DFT results

Q: What does r²SCAN with HSE06 band edges give for Li at the Cd position (Li(Cd)) in Mg2CdO3 (space group P-3m1, #164)?
A: The transition level above valence band (0/-1) is 0.68 eV and the transition level below conduction band (0/-1) is 2.96 eV.

Task: estimate the r²SCAN with HSE06 band edges result for N at the O position (N(O)) in Nb2O2(Se2O5)(SeO3)2 (space group Pc, #7) (Wyckoff position 2a (0.18, 0.01, 0.05)).
Answer: zero phonon line (electron capture at charge 0) 2.62 eV, relaxation energy (electron capture at charge 0) 1.38 eV, mean phonon energy (electron capture at charge 0) 60 meV, lower bound on the Huang Rhys factor (electron capture at charge 0) 22.9, classical barrier to nonradiative capture (electron capture at charge 0) 0.28 eV and emission peak if radiative (electron capture at charge 0) 1.25 eV

Q: What does r²SCAN give for the titanite-type CaAlTaO5 (110) surface (terminated by O over Ca)?
A: The filled surface states above valence top is 0.41 eV and the tensile surface stress averaged over directions is -1.0 N/m.

Task: estimate the HSE result for a (010)-oriented surface of K(H2SO4)(HSO4) (space group P21/c, #14) (terminated by O over a half-occupied layer of S2O4, H, H, O and HO, from the bulk band edges).
Answer: electron affinity 1.9 eV

Q: What does r²SCAN+rVV10 with HSE06 band edges give for Mg at the In position (Mg(In)) in AgInGeTe4 (space group I-4, #82)?
A: The transition level above valence band (0/-1) is 0.03 eV and the transition level below conduction band (0/-1) is 1.32 eV.

Q: What does r²SCAN give for the Ge–Pt complex (Ge(Si)–Pt(Si)) in silicon?
A: The transition level above valence band (+2/+1) is -0.02 eV, the transition level above valence band (+1/0) is 0.27 eV and the transition level above valence band (0/-1) is 0.70 eV.

Q: What does HSE give for Al on Zn's site in MgCdZn2Se4 (space group I-42m)?
A: The transition level above valence band (+1/0) is 2.40 eV and the transition level below conduction band (+1/0) is 0.03 eV.

Q: What does r²SCAN+U give for the MnZr(BO3)2 (10-14) surface (space group R-3, #148) (terminated by O over O and MnZrB2O2)?
A: The outer atoms move out from slab middle (O) is -0.12 Å.

Task: estimate the r²SCAN+rVV10 with HSE06 band edges result for a Se monovacancy (V(Se)) in ordered MgSe0.75S0.25 (space group Pmn21, #31) (Wyckoff position 2a (0, 0.16, 0.62)) (remark: further charges may be stable).
Answer: emission width at 300 K (hole capture at charge 0) 0.61 eV

Task: estimate the r²SCAN+U result for the SnMoF5 (010) surface (space group C2/c, #15) (terminated by Sn over 2 F, F, 2 F and 2 Mo, from the bulk band edges).
Answer: ionization energy 5.3 eV

Q: What does r²SCAN+rVV10 with HSE06 band edges give for Al on Zn's site in Y2ZnSe4 (space group Fd-3m) (in the growth that favours it most) (remark: Its formation energy is below zero at every Fermi level, so either the crystal takes up this defect in bulk, or a competing phase that would limit it isn't listed)?
A: The formation energy with Fermi level at valence band top (charge +1) is -1.45 eV and the formation energy with Fermi level at valence band top (charge 0) is -0.41 eV.

Task: estimate the r²SCAN with HSE06 band edges result for La at the Al position (La(Al)) in alpha-alumina.
Answer: transition level above valence band (+1/0) 1.50 eV and transition level below conduction band (+1/0) 6.59 eV

Q: What does r²SCAN with HSE06 band edges give for Cu at the Sr position (Cu(Sr)) in tausonite (strontium titanate) (defect formation energy minimized over growth conditions) (remark: The perfect crystal gains by a distortion that a defect or a carrier set off in another calculation, so it is probably unstable at 0 K, and these numbers are for the undistorted form)?
A: The formation energy with Fermi level at valence band top (charge +1) is -0.05 eV, the formation energy with Fermi level at valence band top (charge 0) is 1.30 eV and the formation energy with Fermi level at valence band top (charge -1) is 3.59 eV.

Task: estimate the r²SCAN+rVV10 result for CuTe2Br (space group P21/c, #14).
Answer: layer electron affinity 4.20 eV, layer thickness between outermost nuclei 3.05 Å, layer spacing in the crystal 5.50 Å and shortest contact between layers 3.44 Å

Q: What does r²SCAN with HSE06 band edges give for C at the P position (C(P)) in Ca3Ga2P4 (space group C2/c, #15) (Wyckoff site 8f, x = 0.15, y = 0.09, z = 0.94)?
A: The unpaired electrons (charge 0) is 1 and the unpaired electrons (charge -1) is 0.00.

Q: What does r²SCAN+rVV10 with HSE06 band edges give for a S-on-Bi antisite (S(Bi)) in BiInS3 (space group P21/m, #11)?
A: The unpaired electrons (charge +1) is 0.00, the unpaired electrons (charge 0) is 1 and the unpaired electrons (charge -1) is 0.00.

Task: estimate the HSE result for Ir vacancy in IrPS (space group P213) (remark: further charges may be stable).
Answer: transition level above valence band (+3/+2) 0.54 eV, transition level below conduction band (+3/+2) 2.17 eV, transition level above valence band (+2/+1) 0.67 eV, transition level below conduction band (+2/+1) 2.04 eV, transition level above valence band (+1/0) 0.83 eV and transition level below conduction band (+1/0) 1.89 eV

Task: estimate the HSE result for Sn at the Sb position (Sn(Sb)) in YSbSe3 (space group P21/m, #11).
Answer: transition level above valence band (+1/0) 0.15 eV, transition level below conduction band (+1/0) 1.19 eV, transition level above valence band (0/-1) 0.34 eV and transition level below conduction band (0/-1) 1.00 eV

Task: estimate the HSE result for the lacunar spinel AlMo4S8 (100) surface (space group F-43m, #216) (terminated by 4 S over 2 Mo, from the bulk band edges).
Answer: electron affinity 4.7 eV

Q: What does r²SCAN give for the Ga–Mg complex (Ga(Hf)–Mg(Hf)) in ordered Hf0.5Zr0.5O2 (space group Pc, #7) (chemically ordered alloy) (remark: the host may rearrange around Ga_Hf–Mg_Hf(-1))?
A: The metastable transition level above valence band (-1/-2) is 0.80 eV.

Q: What does r²SCAN give for the Ca4Ag3Bi (10-11) surface (space group R-3m, #166) (terminated by Ag over Ca)?
A: The work function is 3.3 eV.

Task: estimate the r²SCAN+rVV10 result for TiTeSe (space group P3m1, #156).
Answer: volume 25 Å³/atom

Q: What does HSE give for F at the O position (F(O)) in Sr2GaNbO6 (space group I4/m, #87) (8h site at (0.22, 0.28, 0)) (remark: further charges may be stable)?
A: The transition level above valence band (+1/0) is 4.19 eV and the transition level below conduction band (+1/0) is 0.76 eV.

Task: estimate the r²SCAN result for the LaPt2In7 (101) surface (space group I4/mmm, #139) (terminated by In over Pt).
Answer: work function 3.9 eV